Simulation summary

Task: estimate the r2SCAN meta-GGA result for the (20-21) surface of Ca2PtSi3 in P6/mmm.
Answer: work function φ 3.81 eV

Q: What does r2SCAN meta-GGA give for Pd3B(011) in P2_1/c?
A: The work function φ is 4.47 eV.

Task: estimate the r2SCAN meta-GGA result for NiPb2Bi2(100) in P4bm (without spin polarization).
Answer: work function φ 3.92 eV

Q: What does r2SCAN meta-GGA give for FeCoSi2(100) in P2_1?
A: The work function φ is 4.60 eV.

Task: estimate the r2SCAN+D4 result for Hf3SbS(001) in P4/nmm.
Answer: work function φ 4.81 eV

Q: What does r2SCAN meta-GGA give for Ta2Os5Ga2(001) in Cmcm?
A: The work function φ is 4.72 eV.

Q: What does r2SCAN meta-GGA give for the (131) surface of BaPtAs2 in Cmcm?
A: The work function φ is 3.59 eV.

Task: estimate the r2SCAN meta-GGA result for the (10-11) surface of Zr3Ta2N4 in P63/mmc.
Answer: work function φ 3.20 eV

Q: What does r2SCAN meta-GGA give for VWMn2Fe2AlSi(111) in P-4m2 (without spin polarization)?
A: The work function φ is 4.34 eV.

Q: What does DFT (PBEsol) give for Ca3ZnO(211) in Pm-3m?
A: The work function φ is 2.80 eV.

Q: What does r2SCAN meta-GGA give for B2 HfRh(210)?
A: The work function φ is 3.80 eV.

Q: What does r2SCAN meta-GGA give for the (100) surface of GdAl2 in Fd-3m?
A: The work function φ is 3.24 eV.

Task: estimate the r2SCAN meta-GGA result for Zr3GeN(130) in Cmcm.
Answer: work function φ 3.77 eV

Task: estimate the r2SCAN meta-GGA result for Zr5InBi3(11-20) in P6_3/mcm.
Answer: work function φ 3.67 eV

Task: estimate the r2SCAN meta-GGA result for WNiB(11-2) in C2/m (without spin polarization).
Answer: work function φ 5.04 eV

Q: What does r2SCAN meta-GGA give for Fe7Co4Ga(20-1) in P-1?
A: The work function φ is 4.86 eV.

As measured, Pt2Si (I4/mmm) has a work function of 5.6 eV (approximate mid-value of reported values).
Task: estimate the r2SCAN meta-GGA result for tetragonal Pt2Si(001).
Answer: work function φ 5.08 eV

Task: estimate the r2SCAN meta-GGA result for the (310) surface of Nb4BS4 in I4/mcm.
Answer: work function φ 5.66 eV

Q: What does r2SCAN meta-GGA give for ThRu2Ga2(133) in Fddd?
A: The work function φ is 4.10 eV.

Task: estimate the r2SCAN+rVV10 result for La3ScO(111) in Pm-3m.
Answer: work function φ 3.36 eV

Task: estimate the r2SCAN meta-GGA result for TmRhGe(201) in Pnma.
Answer: work function φ 3.70 eV

Task: estimate the r2SCAN meta-GGA result for the (10-14) surface of Mn2Rh3Sb in P-3m1.
Answer: work function φ 4.48 eV

Q: What does r2SCAN meta-GGA give for ScTl2B(0001) in R-3m?
A: The work function φ is 3.83 eV.

Q: What does optB86b-vdW give for LaHgBi(001) in P4/nmm?
A: The work function φ is 4.11 eV.

Measurements on TaB (Cmcm) find a work function of 2.9 eV.
Q: What does r2SCAN meta-GGA give for TaB(010) in Cmcm?
A: The work function φ is 4.82 eV.

Task: estimate the r2SCAN meta-GGA result for the (201) surface of CoAl3 in Pnma (no spin).
Answer: work function φ 4.42 eV

Q: What does r2SCAN+rVV10 give for Y3InS(110) in Pnma?
A: The work function φ is 3.06 eV.

Task: estimate the r2SCAN meta-GGA result for ZrIr2Zn(100) in Fm-3m.
Answer: work function φ 4.02 eV

Task: estimate the r2SCAN meta-GGA result for orthorhombic perovskite CaVO3(120).
Answer: work function φ 4.13 eV

Q: What does r2SCAN meta-GGA give for PdCuSb2(10-12) in P-3m1?
A: The work function φ is 4.64 eV.

Q: What does r2SCAN meta-GGA give for Ni2AlSi(331) in Fm-3m (without spin polarization)?
A: The work function φ is 4.87 eV.

Q: What does r2SCAN meta-GGA give for the (010) surface of CsBa2Au3 in Cmcm?
A: The work function φ is 1.39 eV.